Computed values

When orthorhombic Na₂PuBr₆ (space group Pnnm) is calculated with r²SCAN+rVV10, the m_h* (∥ b) is 1.8 m_0, the m*_h,a is 9.9 m_0 and the m*_h,∥c is 14 m_0.
When rhombohedral Hf₈C₅N₃ (space group R3̄m) is calculated with DFT-r2SCAN, the abs. cross section per particle volume (small sphere in water, 400–700 nm) is 18 μm²/μm³ and the abs. cross section per particle volume (small sphere in water, 700–1350 nm) is 16 μm²/μm³.
We ran r²SCAN+rVV10 shifted to the HSE06 gap on FrH4I3 (space group C2/m) and found that its computed absorption edge offset above E_g is 0.18 eV, its direct absorption edge (α = 10 μm⁻¹) is 2.63 eV, its absorption coefficient at 589 nm from direct transitions is 0.00 per μm and its theoretical maximum power conversion efficiency of a 0.5 μm thick solar cell from direct absorption is 9.5 %.
When Lu4Zr3O12 (space group P-1) is calculated with DFT-r2SCAN, the effective electron mass at 34° to the b* axis is 1.3 m_0, the effective mass m_n* for electrons 42° away from the c axis is 1.7 m_0 and the electron effective mass in a direction tilted 18 degrees from the a axis is 6.0 m_0.
We ran DFT-r2SCAN on orthorhombic Y₄Ni₃Pd (space group Pmm2) and found that its yttrium 4d occupation number per atom is 2.1, its mean energy of the filled yttrium 4d states measured from the Fermi level is -2.01 eV, its nickel 3d occupation number per atom is 8.9, its mean energy of the filled nickel 3d states measured from the Fermi level is -1.72 eV, its palladium 4d occupation number per atom is 9.3 and its mean energy of the filled palladium 4d states measured from the Fermi level is -3.71 eV.
We ran DFT-HSE06 on orthorhombic CsUTiSe₅ (space group Pmma) and found that its computed bandgap is 0.00 eV.
We ran DFT-r2SCAN on tetragonal Ca₂ScIr₄Ge₃ (space group P4̄m2) and found that its ε_2 at 0.5 eV excluding the intraband (Drude) term is 46, its ε_2 at 0.75 eV excluding the intraband (Drude) term is 31, its ε_2 at 1 eV excluding the intraband (Drude) term is 21, its ε_2 at 1.25 eV excluding the intraband (Drude) term is 20, its ε_2 at 1.5 eV excluding the intraband (Drude) term is 19 and its ε_2 at 2 eV excluding the intraband (Drude) term is 16.
We ran r²SCAN+rVV10 on triclinic C₁₃H₁₂Cl₂N₄OS (space group P1̄) and found that its nitrogen 2p occupation number per atom is 3.3, its nitrogen 2p band centre (filled states only, valence band top at zero) is -4.42 eV, its sulfur 3p occupation number per atom is 3.9, its sulfur 3p band centre (filled states only, valence band top at zero) is -3.02 eV, its chlorine 3p occupation number per atom is 5.0 and its chlorine 3p band centre (filled states only, valence band top at zero) is -3.32 eV.
When monoclinic La₆PtSe₂S₃ (space group C2/m) is calculated with r²SCAN+rVV10, the abs. cross section per particle volume (small sphere in water, 400–700 nm) is 24 μm²/μm³ and the abs. cross section per particle volume (small sphere in water, 700–1350 nm) is 14 μm²/μm³.
We ran DFT-r2SCAN on tetragonal URh₆In (space group P4/mmm) and found that its volume is 15.5 Å^3/atom.
We ran DFT-r2SCAN on cubic Mg₁₇Ga₁₂ (space group I4̄3m) and found that its EFG V_zz (Ga) is 2.02 ×10²¹ V/m², its electric field gradient asymmetry η at the gallium nucleus is 0.51, its absolute value of eQV_zz/h at the gallium nucleus is 8.33 MHz and its highest nuclear quadrupole resonance frequency of gallium is 4.34 MHz.
When orthorhombic Ca₃PbS₄ (space group Pmmm) is calculated with r²SCAN shifted to the HSE06 gap with spin–orbit coupling, the n(0) is 2.53, the optical dielectric constant is 6.43, the real part of the complex refractive index at 589 nm is 2.98, the long-wavelength birefringence is 0.294, the Δn at 589 nm is 0.962 and the direct absorption edge (α = 1 μm⁻¹) is 2.12 eV.
When orthorhombic Zr₂Cu₂Ga (space group Immm) is calculated with DFT-r2SCAN, the Fermi-level DOS projected onto Zr 4d orbitals (per eV per Zr atom) is 1.30, the Fermi-level DOS projected onto Cu 3d orbitals (per eV per Cu atom) is 0.15, the Fermi-level DOS projected onto Ga 4s orbitals (per eV per Ga atom) is 0.030 and the Fermi-level DOS projected onto Ga 4p orbitals (per eV per Ga atom) is 0.32.
When tetragonal FeAgZn₆ (space group P4/mmm) is calculated with DFT-r2SCAN, the Fermi-level DOS projected onto Fe 3d orbitals (per eV per Fe atom) is 0.93, the Fermi-level DOS projected onto Ag 4d orbitals (per eV per Ag atom) is 0.053 and the Fermi-level DOS projected onto Zn 3d orbitals (per eV per Zn atom) is 0.008.
When orthorhombic CsLiAc₂O₄ (space group Cmcm) is calculated with DFT-r2SCAN, the effective electron mass in the a direction is 0.43 m_0, the electron effective mass m_e* along the b direction is 0.98 m_0 and the electron effective mass along the c axis is 1.3 m_0.
When FeGeP6 (space group C2/m) is calculated with DFT-r2SCAN, the Fermi-level DOS projected onto Fe 3d orbitals (per eV per Fe atom) is 0.22, the Fermi-level DOS projected onto Ge 4s orbitals (per eV per Ge atom) is 0.046, the Fermi-level DOS projected onto Ge 4p orbitals (per eV per Ge atom) is 0.009 and the Fermi-level DOS projected onto P 3p orbitals (per eV per P atom) is 0.057.